| crystal | space group | system | theory | ΔEf [eV] |
|---|---|---|---|---|
| HfCo4Ag | F-43m | neutral N interstitial, 24-atom cell, μi = μi(pure element) | PBEsol | 0.4 |
| HfWRuC | P-6m2 | neutral C vacancy, 32-atom cell, from the pure elements | r2SCAN+SOC | 2.0 |